compound; functional; remark; result
monolayer PtSe2 stacked on monolayer Sb2Te3; r²SCAN+rVV10 with HSE06 band edges; this method failed a lab check: barrier for holes; valence band lineup (bottom layer measured from the top layer) 0.572 eV
cubic ScAl3(100) deposited on cubic CrN(100); r²SCAN+rVV10; this method failed a lab check: work of separation; separation work 3.08 J m⁻²
Sc2Pt on diamond(001); r²SCAN; -; interfacial energy 3.16 J m⁻²
tetragonal PaAs2(001) deposited on monoclinic Al2O3(100); r²SCAN+rVV10; -; "minimum distance across the interface d_min 3.18 angstrom; interface dipole barrier -0.14 eV"
P6422 TaSi2(10-11) on Pnma Ca2Si(001); r²SCAN+rVV10; this method failed a lab check: work of separation; separation work 2.05 J m⁻²
GaN(10-10)/Cr3Ge interface; r²SCAN with HSE06 band edges; this method failed its lab check; "electron Schottky barrier 1.10 eV; hole Schottky barrier 2.06 eV"
cubic antiperovskite Ca3PN(110) on rhombohedral TlSbTe2(10-14); r²SCAN+rVV10 with HSE06 band edges; -; valence band lineup (film measured from the substrate) 0.48 eV
TiPt3 on InAs(001); r²SCAN; -; interfacial energy 0.60 J m⁻²